First-principles data

formula & system & method & remark & result \\
\hline
antipolar orthorhombic (Pbca) ZrO2 with Y on 6.25% of the cation sites, compensating vacancies on 1.56% of the O sites and uncompensated vacancies on 3.12% of the O sites & stress-free, one quasi-random Zr30Y2O61 cell & HSE06 on r2SCAN+rVV10 geometries & not checked against measurements & highest filled level relative to the polar Pca21 phase's (aligned at the anions) -0.15 eV; lowest empty level relative to the polar Pca21 phase's (aligned at the anions) -0.09 eV \\
Ir(111)-(2×2) with 0.25 ML of O in fcc sites & C atom (bonded to 3 H and C; one of 3 alike) of intact adsorbed GaEt3, coverage 0.98 per nm² & PBEsol ΔSCF on r2SCAN+rVV10 geometries & not checked against measurements; at best metastable, as a reacted form is lower & core-level C 1s binding-energy shift (relative to C bonded to 3 H and C in gaseous GaEt3, after adding the adsorbate-free surface's work function) -1.23 eV \\
a-InGaZnO₄ (cooling rate 270 K/ps) & O atom (bonded to 1 In and 3 Zn at 1.93 to 2.09 Å), defect-free, quenched sample 7 & r2SCAN with semicore states & such values missed their lab check; a learned potential made the glass & quadrupole coupling C_Q of ¹⁷O 2.77 MHz \\
non-crystalline In–Ga–Zn oxide with [In]:[Ga]:[Zn] = 2:1:1 & In atom (bonded to 6 O; 3.98 Å from the defect) at interstitial H (charge +1; as a hydroxyl; nearest metals Zn at 2.3 Å, Ga at 2.4 Å, Zn at 2.9 Å, Zn at 3.0 Å and In at 3.0 Å) & r2SCAN & such values missed their lab check, which had only other elements; a learned potential made the glass; the structure isn't a minimum in HSE06 & quadrupole coupling C_Q of ¹¹⁵In -181 MHz; field-gradient asymmetry η 0.63 \\
amorphous In-Ga-Zn oxide (In:Ga:Zn = 1:1:4) & Zn atom (bonded to 4 O; 3.65 Å from the defect) at an O vacancy (charge 0; the missing O was bonded to 1 Ga and 2 Zn; nearest metals Zn at 1.5 Å, Ga at 1.6 Å, Zn at 1.8 Å, Zn at 3.4 Å and In at 3.6 Å) & r2SCAN & not checked against measurements; a learned potential made the glass; with the core hole its sign may differ & initial-state Zn 1s binding-energy shift (relative to its element's mean in the defect-free film) -0.51 eV; initial-state Zn 1s binding-energy shift (relative to the same atom without the defect) 0.01 eV \\
isolated slab with 8 metal-atom layers built from bulk ferroelectric Pca21 ZrO₂ in the (011) orientation & polar axis c, with 1 × (3 O replaced by 2 N) on each face per 38 Å² cell & HSE06 on r2SCAN+rVV10 geometries & not checked against measurements & energy of the crystal that it was cut from relative to the bulk monoclinic (P21/c) phase 62.7 meV per cation \\
F-exchanged Si(100)-(2×1):Cl (one Cl per dimer atom) with 6.8 Cl per nm² converted to F & removal of one surface atom as SiF(g), 1.18 nm² cell & RPBE//r2SCAN+rVV10 & not checked against measurements; an upper bound & removal energy (at the easiest site found, with any ligands taken from the surface) 5.12 eV \\
Ba + Hg system (two neutral atoms in free space) & lowest electronic state found, relative to the separate atoms & scalar-relativistic PBE0 & not checked against measurements & interaction energy (0.4 Å apart) 9308.2 eV; interaction energy (0.45 Å apart) 6529.9 eV; interaction energy (0.5 Å apart) 4738.6 eV; interaction energy (0.6 Å apart) 2639.4 eV; interaction energy (0.7 Å apart) 1528.6 eV; interaction energy (0.8 Å apart) 932.1 eV \\
unsupported (001) nanosheet comprising 6 cationic layers of antipolar Pbca-HfO₂ & indexed on a 10.0 × 5.2 × 5.0 Å cell, at -3% biaxial strain, bare & one-shot HSE06 on r2SCAN+rVV10 orbitals and geometries & not checked against measurements; the k-mesh can miss a band edge & electron affinity (from the bulk band edge, mean of both faces) 1.98 eV \\
Ru(0001) with a quarter monolayer of atomic oxygen adsorbed at hcp hollows in a (2×2) arrangement & surface Ru atom (bonded to O and 9 Ru, and to Ru of the adsorbate; 1.1 Å below the adsorbate-free surface's top heavy atom; one of 3 alike) beside the adsorbed product of the step Ru(EtCp)2 → Ru(EtCp)* + EtCp*, coverage 0.99 per nm² & r2SCAN+rVV10 & the product may have lower forms & bond length Ru-O 1.97 Å; shortest bond length Ru-Ru 2.53 Å; longest bond length Ru-Ru 2.90 Å; bond length Ru-Ru (to the adsorbate) 2.98 Å \\
C-type Sc₂O₃ & V_{Sc}, in its lowest form at each charge & HSE06 & the supercell may bias an open shell's anisotropy; not checked against measurements & slope of the formation energy with tensile biaxial strain in the (001) plane (charge 0, minimum over orientations) -99 meV/%; slope of the formation energy with tensile biaxial strain in the (001) plane (charge 0, maximum over orientations) 0 meV/%; slope of the formation energy with tensile strain under uniaxial stress along [110] (charge 0, minimum over orientations) -78 meV/%; slope of the formation energy with tensile strain under uniaxial stress along [110] (charge 0, maximum over orientations) 78 meV/% \\
otherwise clean (101̄0) surface of wurtzite ZnO at an adsorbed hydrogen coverage of 17.9 atoms nm⁻² & reaction 1/2 H2(g) → H(surface), 1.34 nm² cell & RPBE//r2SCAN+rVV10 & not checked against measurements; a rebuilt layer, which a real surface needn't reach & mean reaction energy (from zero up to this coverage) -0.13 eV; mean reaction energy (from 11.9 per nm² up to this coverage) -0.03 eV \\
CHNCH adsorbed on IrAl(110) exposing both Al and Ir atoms & - & optB88-vdW//rev-vdW-DF2 & the same calculation in rev-vdW-DF2 missed its lab check & formation energy (against CH4(g), NH3(g) and H2(g)) 2.98 eV \\
gas-phase dissociative ionization e⁻ + In(OiPr) → In + OiPr⁺ (rearranged) + 2 e⁻ & - & B2GP-PLYP-D3(BJ)//ωB97X-D3(BJ) & not checked against measurements & thermochemical threshold energy at 0 K 9.19 eV \\
α-cristobalite SiO2(101) with 4.9 single silanols per nm² & reaction O-Hf(NEt2)3* → O-Hf(NEt2)(NEtCHMe)* + HNEt2 (hydrogen transfer between ligands; following O-H* + Hf(NEt2)4 → O-Hf(NEt2)3* + HNEt2; the grafted Hf is bonded to one O and one OH of the surface), 1.63 nm² cell & transition-state theory on HSE06-D3(BJ)//r2SCAN+rVV10 & not checked against measurements; the products lie above the transition state & log10 of the rate constant of crossing the barrier in s⁻¹ (100 °C) -5.9; log10 of the rate constant of crossing the barrier in s⁻¹ (200 °C) -1.9; log10 of the rate constant of crossing the barrier in s⁻¹ (300 °C) 0.7; log10 of the rate constant of crossing the barrier in s⁻¹ (400 °C) 2.6 \\
4-atom Al cluster on clean W₂N(001) in the tetragonal β-Mo₂N structure type & lowest form found, unreacted with the surface & PBEsol & the same calculation in r2SCAN+rVV10 missed its lab check; the surface is metastable, as it has a lower form & binding energy per atom against isolated adatoms (positive if bound) 0.04 eV; energy to detach one atom as an isolated adatom 0.10 eV; energy per atom relative to the bulk metal -0.74 eV; binding energy per atom against free atoms (positive if bound) 4.55 eV; energy to split into adsorbed clusters of 2 and 2 atoms 0.67 eV \\